Within DFT (r2SCAN), a neutral Y vacancy (site 2 of 2) in La3Y2LuO9 in P3m1 (45-atom cell) is found to have a net spin moment of the cell of 3 μB and a largest spin moment on one atom of 0.280 μB.

An As-for-Mg substitution in chalcopyrite MgGeP2 (1 in 8) was studied in optB88-vdW (remark: doubtful: it includes the strain energy of another functional's geometry), where its substitution energy equals 3.07 eV.

A neutral Ti-on-Pd antisite (site 3 of 5) in TiPd14Sn in P4/mmm (32-atom cell) was studied in HISS, where its density of states within about 0.4 eV of the Fermi level equals 0.425 states/eV per atom.

A Se-for-S substitution (site 2 of 3) in NbW2S3Te3 in Cm (1 in 9) was studied in PET-OMAD-S (machine-learned potential) (remark: doubtful: it includes the strain energy of another functional's geometry), where its substitution energy equals 0.45 eV.

A Be-for-Mg substitution in MgCd2ZnTe4 in Pmm2 (1 in 4) was studied in PET-MAD-S 1.6 (machine-learned potential), where its substitution energy equals 1.39 eV.

Within r²SCAN+SOC, the (11-20) surface of Zr2Mo2C3 in R3m (6.3 Å film) is found to have a work function of 3.32 eV.

Within PET-OMAD-S+D3(BJ) (machine-learned potential), the (010) facet of In5NP3As in Cm (6.1 Å film) is found to have a surface energy of 0.96 J/m².

Within v2-sregTM, TaWSi in Pnma is found to have a density of states within about 0.4 eV of the Fermi level of 0.592 states/eV per atom.

La6Rh10Pt2Ga3As9 in P2 (far pair) was studied in DFT (r2SCAN) (remark: doubtful: the cells may differ in a second way, such as a distortion that only some of them made, so their differences needn't come from the stated change), where its interaction energy of the pair (negative for attraction) equals -0.478 eV.

Within DFT (r2SCAN), a neutral O vacancy (next to 5 Sc and 1 Zr) in Sc3ZrO in Cm (30-atom cell) is found to have a mean outward shift of the defect site's first shell of neighbours of 0.061 Å and a largest shift of a host atom of 0.094 Å.

A thin film exposing the (10-10) face of Sc3RuPt2 (about 12 Å thick ({211} on the underlying cubic axes), with Cu for the outermost Pt) was studied in DFT-PBEsol, where its mean distance to the nearest neighbour equals 2.678 Å, its height between the outermost atoms equals 10.37 Å and its distance from a replaced site to the nearest atom of the rest of the film equals 2.574 Å.

A neutral S vacancy in Zn4SSe3 in Cm (32-atom cell) was studied in hybrid DFT (HSE06), where its calculated widest gap near the Fermi level equals 2.516 eV and its calculated gap between filled and empty levels equals 2.516 eV.

The (010) facet of Cs2BaI4 in C2/m (10.2 Å film) was studied in hybrid DFT (HSE06), where its surface energy equals 0.17 J/m².

Within TASK, a neutral F vacancy (site 1 of 2) in InRhF6 in C2/m (32-atom cell) is found to have a net spin moment of the cell of 1 μB and a largest spin moment on one atom of 0.789 μB.

Within DFT-PBEsol, Mo substituting for Cu in B2 PdCu in Pm-3m (1 in 16) (remark: doubtful) is found to have a density of states within about 0.4 eV of the Fermi level of 0.559 states/eV per atom.

A neutral La vacancy in LaRu2GeN in Cmcm (30-atom cell) was studied in hybrid DFT (HSE06), where its density of states within about 0.4 eV of the Fermi level equals 0.421 states/eV per atom.